DFT results

When a Ga atom (bonded to 4 O; 3.00 Å from the defect) at interstitial H (charge +1; as a hydroxyl; nearest metals Ga at 2.4 Å, Zn at 2.5 Å, Zn at 2.6 Å, Ga at 2.7 Å and Ga at 3.0 Å) in non-crystalline Ga-Zn oxide of metal composition Ga:Zn = 2:1 is calculated with DFT-r2SCAN (remark: such values missed their lab check; a learned potential made the glass; includes a lasting rearrangement of the glass), the quadrupole coupling C_Q of ⁷¹Ga is -6.7 MHz and the field-gradient asymmetry η is 0.78.
We ran HSE06 on r²SCAN geometries on a Ga atom (bonded to 4 O; 2.26 Å from the defect) at interstitial H (charge -1; as a hydroxyl; nearest metals Ga at 2.3 Å, Ga at 2.5 Å, Ga at 2.6 Å, Zn at 2.7 Å and Ga at 2.9 Å) in amorphous Ga-Zn oxide (Ga:Zn = 5:1) (remark: such values missed their lab check; a learned potential made the glass; metals trap two of the electrons) and found that its quadrupole coupling C_Q of ⁷¹Ga is 10.3 MHz.
When a Ga atom (bonded to 4 O at 1.82 to 1.85 Å) in non-crystalline In-Ga oxide of metal composition In:Ga = 1:5 (quenched, defect-free, sample ID 8) is calculated with HSE06 on r²SCAN geometries (remark: such values missed their lab check; a learned potential made the glass), the quadrupole coupling C_Q of ⁷¹Ga is -11.0 MHz.